{"formula": "HfZrO4", "sg": "Pc", "case": "W on Hf's site next to a vacancy of Zr, polar orthorhombic phase, Hf and Zr in alternate (001) planes, charge -3, spin 1/2, about C1 symmetry, nucleus: Zr with 7 O at 2.03 to 2.26 Å, 3.75 Å from the atom with the most spin", "xc": "DD-PBE0 on HSE06 geometries", "remark": "hardly checked against measurements for such a metal; the isotropic part lacks core polarization", "⁹¹Zr anisotropic hyperfine coupling constant b (A∥ = a + 2b) [MHz]": -0.89}
{"formula": "aqueous cleavage of the Si-N bond of Si(NH2)(OH)2-NHSiH3 (a cluster model of silicon nitride) by the HO2⁻ anion with its O-O bond intact", "case": "3 further explicit waters, etchant at 1 mol/L, associative path", "xc": "ωB97M-V/SMD//B3LYP-D4", "remark": "this method missed its lab check", "ΔE_elec of the product complex vs. separated reactants [kJ mol⁻¹]": -80.3}
{"formula": "amorphous InGaZnO_x (In/Ga/Zn molar ratio 3/2/1)", "case": "Ga atom (neighbours O at 1.82, 1.86, 1.88 and 1.93 Å; nearest metal In at 3.10 Å; 3.34 Å from the defect) at an O vacancy holding one H (charge 0; as H on metal; the missing O was bonded to 4 In; nearest metals In at 2.1 Å, In at 2.1 Å, In at 2.1 Å, In at 2.6 Å and In at 2.9 Å)", "xc": "LAK on r²SCAN geometries", "remark": "a learned potential made the glass; it may ionize in a larger cell; this form is never the stable one in HSE06", "s-like net spin within the atom's PAW radius [electrons]": 0.001, "p-orbital spin population in the atom's PAW sphere [electrons]": 0.000, "on-site d spin population (PAW sphere) [electrons]": 0.002}
{"formula": "Si(100)-(2×1), with one H on each dimer atom", "case": "band of the C-C stretch of CH bonded to two C and Hf (mixed with the bend of CH bonded to two C and Hf; C-C stretch of CH3 bonded to C; the highest in wavenumber of 3 such; 2 modes per cell) at the reacting site after the step Si-H* + Hf(MeCp)2Me(OMe) → Si-Hf(MeCp)2(OMe)* + CH4, 1.2 nm² cell", "xc": "DFT-PBEsol", "remark": "not checked against measurements; the product may have lower forms; rough, from few k-points", "IR band intensity per simulation cell (sum over both field directions parallel to the surface) [km/mol]": 33}
{"formula": "zinc-blende GaP", "case": "Cl_P, charge 0, atom: Cl with 4 Ga at 2.37 to 2.90 Å, part of the defect", "xc": "PBEsol ΔSCF on r²SCAN geometries", "remark": "such values missed their lab check, which had only other elements; one k-point can split like atoms by about 0.3 eV", "Cl 2p BE shift referenced to the chlorine-on-phosphorus defect with charge +2 [eV]": -1.14}
{"formula": "alpha-Al2O3", "case": "H_i–Zn_Al pair, net spin 2 μB at charge +2 and 1 μB at charge +1", "xc": "HISS", "remark": "it has rearranged away from the named sites; one vibration describes it poorly; such values missed their lab check", "effective phonon energy ħΩ in charge state +2, along the +2/+1 configuration coordinate [meV]": 22, "dimensionless Huang–Rhys coupling constant S for the defect relaxing in charge state +1 from its charge +2 geometry": 62, "effective phonon energy ħΩ in charge state +1, along the +2/+1 configuration coordinate [meV]": 21, "FWHM at 0 K of the luminescence from electron capture by a centre of charge +2 [eV]": 0.57}
{"formula": "tungsten at a Σ7 (321)[-111] symmetrical tilt grain boundary in face-centered cubic iridium", "case": "substituting for Ir, 1.21 solute atoms per nm²", "xc": "PBEsol + Landauer transport", "remark": "the same calculation in r2SCAN missed its lab check on pure metals' clean boundaries; the solute hardly binds there; the solute's site lies off the boundary plane; may not be converged", "change in specific resistance relative to the clean grain boundary [fΩ m²]": 0.069, "RA [fΩ m²]": 0.792, "average reflection probability R [%]": 61.5, "specific Landauer conductance (per unit area) [×10¹⁵ S/m²]": 0.7768}
{"formula": "pristine Al(111)", "case": "ordered monolayer of C6H6O (R-OH → RO* + ½ H2, R = phenyl), 3.63 molecules per nm², 1 per cell", "xc": "BEEF-vdW on rev-vdW-DF2 geometries", "remark": "this kind of calculation missed its lab check; such changes were mostly too negative; a thicker slab binds a little more weakly", "change in work function after coating (Δφ) [eV]": 0.54}
{"formula": "amorphous InGaZnO_x (In/Ga/Zn molar ratio 1/2/1)", "case": "O atom (bonded to 1 In, 1 Ga and 2 Zn; 3.43 Å from the defect) at interstitial H (charge -1; as a hydroxyl; nearest metals Ga at 2.5 Å, Ga at 2.5 Å, Ga at 2.8 Å, In at 2.8 Å and In at 3.0 Å)", "xc": "HSE06 on r²SCAN geometries", "remark": "such values missed their lab check; a learned potential made the glass; it may ionize in a larger cell; metals trap two of the electrons, and in HSE06 such forms are almost never as stable as charge +1; includes a lasting rearrangement of the glass; the sign means little, as η is near 1", "NQCC C_Q for ¹⁷O [MHz]": -3.62}
{"formula": "the transition state of the gas-phase protolysis TaCp(CO)4 + HI → TaI(CO)4 + CpH", "case": "singlet path", "xc": "ωB97X-D3(BJ)", "r(H–C) for the bond being formed [Å]": 1.22, "Mayer bond order of the forming H-C bond": 0.59}
{"formula": "beta-Si3N4", "case": "C_N–B_Si pair, on the N site with 3 Si neighbours at a mean 1.74 Å, net spin 1 μB at charge -1 and 0 μB at charge -2, in a metastable form at charge -1", "xc": "DFT-HSE06", "remark": "the pair isn't bound at some charges", "transition level ε(2-/-) measured from the VBM [eV]": 3.08, "transition level ε(2-/-) measured down from the CBM [eV]": 2.69}
{"formula": "amorphous indium zinc oxide with an atomic In:Zn ratio of 5:1", "case": "O atom (bonded to 4 In; 3.07 Å from the defect) at an O vacancy (charge +2; the missing O was bonded to 4 In; nearest metals In at 2.2 Å, In at 2.2 Å, In at 2.4 Å, In at 2.4 Å and In at 3.0 Å)", "xc": "LAK on r²SCAN geometries", "remark": "such values missed their lab check; a learned potential made the glass", "NQCC C_Q for ¹⁷O [MHz]": 3.55}
{"formula": "O vacancy in the interface region of SiO2 on relaxed Si0.25Ge0.75(001)", "case": "0.0 Å into the amorphous SiO2 from interface 1, at a site bonded to 2 Si", "xc": "DFT-HSE06", "remark": "one site in one model; one charge is only metastable; this method missed its lab check; includes rebonding", "vertical CTL from q = -1 to q = 0 with respect to the Si0.25Ge0.75 VBM [eV]": 0.14, "structural relaxation energy after vertical charging, q = -1 to q = 0 [eV]": 3.17, "ΔQ (0/-1) [amu^½ Å]": 8.8}
{"formula": "hydrolytic cleavage of the silicon–oxygen bond of the SiO2 model compound SiF3-OSi(OSiH3)3 facilitated by aqueous H3PO4", "case": "3 further explicit waters, etchant at 1 mol/L, associative path", "xc": "r²SCAN-D4/SMD//B3LYP-D4", "remark": "this method missed its lab check", "ΔG(separated reactants → reactant complex) at 25 °C [kJ mol⁻¹]": 14.5, "relative Gibbs energy of intermediate 1 (adduct, 25 °C, separated reactants = 0) [kJ mol⁻¹]": 2.3, "G(TS2) − G(separated reactants) for H transfer at 25 °C [kJ mol⁻¹]": 5.5, "Gibbs free energy change from the separated reactants to the second intermediate, an adduct, at 25 °C [kJ mol⁻¹]": -5.6, "TS4 Gibbs energy ΔG referenced to the separate reactants at 25 °C (Si–O bond rupture) [kJ mol⁻¹]": 27.9, "Gibbs energy ΔG of the post-reactive complex relative to the reactants at infinite separation (25 °C) [kJ mol⁻¹]": 21.7}
{"formula": "the reaction Hf(N(CH3)2)CpN* → HfCpN* + N(CH3)2* on Hf/N-terminated HfN(100)", "xc": "r²SCAN+rVV10//rev-vdW-DF2", "remark": "this method puts whole depositions too far uphill", "reaction energy E_rxn, non-interacting separate adsorbates [eV]": 0.91}
{"formula": "interstitial O near the interface of amorphous ZrO2 on amorphous Al2O3", "case": "4.3 Å into the amorphous ZrO2 from interface 1, bonded to 1 O + 2 Zr at charge +2, bonded to 3 Zr at charge -2", "xc": "DFT-HSE06", "remark": "one site in one model; a metastable level; this method missed its lab check; includes rebonding", "ΔQ (0/-1) [amu^½ Å]": 10.7}